DFT results

* C6H22N4O16P4Zn4 in P-1: r2SCAN+rVV10 gap slope with pressure 79.3 meV/GPa, theoretical gap slope with log volume -3.56 eV, theoretical least direct gap slope with log volume -3.67 eV, hydrostatic bulk modulus 44.9 GPa
* Cs4SnGeS6 in Cm: r2SCAN+rVV10 gap slope with pressure 18.3 meV/GPa, theoretical gap slope with log volume -0.31 eV, theoretical least direct gap slope with log volume -1.03 eV, hydrostatic bulk modulus 17.0 GPa
* CaClFeO2 in C2/m, No. 12: r2SCAN+U gap slope with pressure 2.5 meV/GPa, theoretical gap slope with log volume -0.17 eV, theoretical least direct gap slope with log volume -0.27 eV, log moment slope with log volume 0.06, hydrostatic bulk modulus 69.5 GPa
* Cu2Ga2STe3 in C2, No. 5: r2SCAN+rVV10 gap slope with pressure 67.7 meV/GPa, theoretical gap slope with log volume -4.32 eV, theoretical least direct gap slope with log volume -4.32 eV, hydrostatic bulk modulus 63.8 GPa
* La3FeInS7 in P63: r2SCAN gap slope with pressure -12.1 meV/GPa, theoretical gap slope with log volume 0.67 eV, theoretical least direct gap slope with log volume 0.14 eV, log moment slope with log volume 0.14, hydrostatic bulk modulus 55.1 GPa
* Ba2CaS3 in Immm: r2SCAN+rVV10 gap slope with pressure -37.4 meV/GPa, theoretical gap slope with log volume 1.86 eV, theoretical least direct gap slope with log volume 2.86 eV, hydrostatic bulk modulus 49.7 GPa
* Bi3LaSr3 in P2_13, No. 198: r2SCAN+rVV10 gap slope with pressure -38.3 meV/GPa, theoretical gap slope with log volume 1.43 eV, theoretical least direct gap slope with log volume 1.61 eV, hydrostatic bulk modulus 37.5 GPa
* K4Se4Sn in Pnma, No. 62: r2SCAN+rVV10 gap slope with pressure -20.9 meV/GPa, theoretical gap slope with log volume 0.33 eV, theoretical least direct gap slope with log volume 0.33 eV, hydrostatic bulk modulus 16.0 GPa
* AsSr in P-62m, No. 189: r2SCAN+rVV10 gap slope with pressure 10.4 meV/GPa, theoretical gap slope with log volume -0.46 eV, theoretical least direct gap slope with log volume -1.15 eV, hydrostatic bulk modulus 44.7 GPa
* AgAs2O7Pd in C2, No. 5: r2SCAN gap slope with pressure 28.6 meV/GPa, theoretical gap slope with log volume -2.69 eV, log moment slope with log volume 1.56, hydrostatic bulk modulus 94.1 GPa
* AgF3Mg in R-3c, No. 167: r2SCAN gap slope with pressure 8.8 meV/GPa, theoretical gap slope with log volume -0.83 eV, theoretical least direct gap slope with log volume -1.37 eV, hydrostatic bulk modulus 94.2 GPa
* CsGaSe3 in P21/c: r2SCAN+rVV10 gap slope with pressure -9.7 meV/GPa, theoretical gap slope with log volume 0.15 eV, theoretical least direct gap slope with log volume -0.34 eV, hydrostatic bulk modulus 15.3 GPa
* dissakisite Al2CaHLaMgO13Si3: r2SCAN gap slope with pressure 56.1 meV/GPa, theoretical gap slope with log volume -7.43 eV, theoretical least direct gap slope with log volume -7.47 eV, hydrostatic bulk modulus 132 GPa
* Cr2CuNiO8 in C2/m, No. 12: r2SCAN+U gap slope with pressure -39.1 meV/GPa, theoretical gap slope with log volume 2.62 eV, theoretical least direct gap slope with log volume 2.71 eV, log moment slope with log volume 0.05, hydrostatic bulk modulus 67.0 GPa
* C4H14Cl2NO8Sm in P2_1, No. 4: r2SCAN+rVV10 (remark: 4f levels left out) gap slope with pressure 15.9 meV/GPa, theoretical gap slope with log volume -0.34 eV, theoretical least direct gap slope with log volume -0.47 eV, hydrostatic bulk modulus 21.3 GPa
* Ba3Cu4O20SrY8 in Pm, No. 6: r2SCAN gap slope with pressure 7.0 meV/GPa, theoretical gap slope with log volume -0.92 eV, theoretical least direct gap slope with log volume 0.32 eV, log moment slope with log volume 0.07, hydrostatic bulk modulus 132 GPa
* K3SiTe3 in C2/m, No. 12: r2SCAN+rVV10 gap slope with pressure 53.5 meV/GPa, theoretical gap slope with log volume -0.92 eV, theoretical least direct gap slope with log volume -0.46 eV, hydrostatic bulk modulus 17.2 GPa
* L-FOSb in Pnma, No. 62: r2SCAN+rVV10 gap slope with pressure -35.3 meV/GPa, theoretical gap slope with log volume 1.04 eV, theoretical least direct gap slope with log volume 0.59 eV, hydrostatic bulk modulus 29.6 GPa
* PbCu2(SeO3)2Br2 in Cmcm: r2SCAN gap slope with pressure 16.3 meV/GPa, theoretical gap slope with log volume -0.55 eV, log moment slope with log volume -0.01, hydrostatic bulk modulus 33.8 GPa
* BaCs2S4Th in P2/m, No. 10: r2SCAN+rVV10 gap slope with pressure -35.1 meV/GPa, theoretical gap slope with log volume 1.31 eV, theoretical least direct gap slope with log volume 1.59 eV, hydrostatic bulk modulus 37.4 GPa
* Se4Sn2Zr in Pbam, No. 55: r2SCAN+rVV10 gap slope with pressure -160 meV/GPa, theoretical gap slope with log volume 2.96 eV, theoretical least direct gap slope with log volume 2.59 eV, hydrostatic bulk modulus 18.4 GPa
* BaHgSe2 in Pmc2_1, No. 26: r2SCAN+rVV10 gap slope with pressure -9.9 meV/GPa, theoretical gap slope with log volume 0.37 eV, theoretical least direct gap slope with log volume 0.16 eV, hydrostatic bulk modulus 37.1 GPa
* HfRu2Si in Fm-3m, No. 225: r2SCAN gap slope with pressure 6.0 meV/GPa, theoretical gap slope with log volume -1.48 eV, theoretical least direct gap slope with log volume -1.67 eV, hydrostatic bulk modulus 246 GPa
* Cr10O15Sr in Cmce, No. 64: r2SCAN+U gap slope with pressure -4.9 meV/GPa, theoretical gap slope with log volume 0.85 eV, theoretical least direct gap slope with log volume 0.85 eV, log moment slope with log volume 0.27, hydrostatic bulk modulus 173 GPa
* Ba2HfO4 in Pbam, No. 55: r2SCAN gap slope with pressure 3.1 meV/GPa, theoretical gap slope with log volume -0.33 eV, theoretical least direct gap slope with log volume -1.25 eV, hydrostatic bulk modulus 106 GPa
* TaC2H6TeCl5 in Cmc2_1, No. 36: r2SCAN+rVV10 gap slope with pressure -94.8 meV/GPa, theoretical gap slope with log volume 1.06 eV, theoretical least direct gap slope with log volume 1.06 eV, hydrostatic bulk modulus 11.1 GPa
* GeSi2As3 in C2/m: r2SCAN+rVV10 gap slope with pressure -183 meV/GPa, theoretical gap slope with log volume 4.13 eV, theoretical least direct gap slope with log volume 4.44 eV, hydrostatic bulk modulus 22.6 GPa
* AgAl2CuTe4 in I-4, No. 82: r2SCAN+rVV10 gap slope with pressure 87.0 meV/GPa, theoretical gap slope with log volume -4.74 eV, theoretical least direct gap slope with log volume -4.74 eV, hydrostatic bulk modulus 54.5 GPa
* AgCu2AsS4 in I-42m: r2SCAN gap slope with pressure 42.5 meV/GPa, theoretical gap slope with log volume -3.15 eV, theoretical least direct gap slope with log volume -3.15 eV, hydrostatic bulk modulus 74.2 GPa
* chalcopyrite BeGeP2: r2SCAN gap slope with pressure -20.6 meV/GPa, theoretical gap slope with log volume 1.88 eV, theoretical least direct gap slope with log volume 2.45 eV, hydrostatic bulk modulus 91.2 GPa
* N3Sc2Y in Immm, No. 71: r2SCAN gap slope with pressure -9.2 meV/GPa, theoretical gap slope with log volume 1.78 eV, theoretical least direct gap slope with log volume 2.53 eV, hydrostatic bulk modulus 194 GPa
* AsGa2Sb in I-42d, No. 122: r2SCAN+rVV10 gap slope with pressure 122 meV/GPa, theoretical gap slope with log volume -7.86 eV, theoretical least direct gap slope with log volume -7.86 eV, hydrostatic bulk modulus 64.4 GPa